Simulation summary

Crystal & Space group & System & Method & Remark & Result & measured \\
\hline
PtZnGa8 & - & (010) film, about 12 Å thick (on the ordered crystal's own axes), with Si for the outermost Ga & GGA-PBE & - & work function 4.51 eV & - \\
ZnCdTe2 & Pm & - & LAK & - & calculated band gap 1.67 eV & - \\
monoclinic Ag$_{2}$P$_{2}$TeS$_{5}$ & Cm & - & GGA-PBE & - & electron effective mass 1.69 m_e & - \\
monoclinic ordered W$_{0.75}$Mo$_{0.25}$Si$_{2}$ & P2/m & neutral vacant tungsten site (site 1 of 2), 24-atom cell & GGA-PBEsol & - & density of states within about 0.4 eV of the Fermi level 0.146 states/eV per atom & - \\
hexagonal Ni$_{3}$Sn & P6$_{3}$/mmc & (0001) slab, 10.6 Å film & GGA-PBE & - & mean distance to the nearest neighbour 2.553 Å; distance between the film's outermost nuclei 8.859 Å; shortest distance between two atoms 2.516 Å & - \\
rutile vanadium dioxide & - & (001) slab, 5.7 Å film & GGA-PBE & - & work function 4.86 eV & VO2 (P21/c): work function = 4.81 eV \\
rhombohedral LiPtF$_{6}$ & R-3 & neutral lithium self-interstitial, 32-atom cell & GGA-PBEsol & - & density of states within about 0.4 eV of the Fermi level 0.479 states/eV per atom & - \\
ordered InSe$_{0.5}$S$_{0.5}$ & - & neutral vacant sulfur site in a sheet, 36-atom cell & DFT-LDA & - & ionization potential 5.98 eV & - \\
rhombohedral ZnGaPS & R3m & neutral vacant gallium site, 28-atom cell & DFT-LDA & doubtful: the moment doesn't fit the electron count, so bands are partly filled on this k-mesh & calculated widest gap near the Fermi level 1.311 eV; calculated gap between filled and empty levels 0.000 eV & - \\
rhombohedral GeCr$_{2}$SiTe$_{6}$ & R3 & - & r2SCAN+rVV10 & doubtful: it includes the strain energy of another functional's geometry & formation energy -0.30 eV/atom & - \\
1T-titanium diselenide & P-3m1 & sheet, 4 layers & DFT-LDA & - & cleavage energy 0.33 J/m2 & - \\
rock-salt titanium nitride & - & neutral vacant nitrogen site, 32-atom cell & GGA-PBEsol & - & mean outward shift of the defect site's first shell of neighbours 0.089 Å; largest shift of a host atom 0.089 Å & - \\
cubic AuIn$_{2}$ & Fm-3m & - & GGA-PBEsol & - & density of states within about 0.2 eV of the Fermi level 0.345 states/eV per atom; mean Fermi velocity 11.48 10⁵ m/s & - \\
MoPt2-type VNi$_{2}$ & - & (110) slab, 10.2 Å film & GGA-PBE & - & density of states within about 0.2 eV of the Fermi level 0.918 states/eV per atom & - \\
LaBiI$_{6}$ & - & neutral vacant bismuth site in a sheet, 32-atom cell & HSE & - & calculated widest gap near the Fermi level 1.789 eV; calculated gap between filled and empty levels 1.729 eV; net spin moment of the cell 3 μB; largest spin moment on one atom 0.334 μB & - \\
hexagonal ordered Sr$_{0.5}$Ca$_{0.5}$Mg$_{2}$ & P6$_{3}$mc & - & GGA-PBEsol & - & volume 29.0 Å³/atom & - \\